Simulation summary

rocksalt CdSe, point defect I_Se, sublattice concentration 1/16 | HSE | substitution energy E_sub: 0.3 eV
smirnite (Bi2TeO5), point defect Ga_Te, sublattice concentration 1/4 | LDA | net spin magnetisation per cell: 0.999 Bohr magnetons | largest local magnetic moment (spin contribution): 0.125 Bohr magnetons
NiAu2Zn3 intermetallic in P4/mmm | GGA-PBEsol | average DOS within approximately ±0.4 eV of the Fermi level: 0.352 states/eV per atom | VRH shear modulus G: 27.30 GPa | modulus of elasticity (Hill average): 77.22 GPa | elastic constant C11: 157.7 GPa | elastic constant C12: 151.0 GPa | elastic constant C13: 141.9 GPa
FeCo5Pd intermetallic in R3m | GGA-PBEsol | enthalpy of formation: 0.1 eV atom⁻¹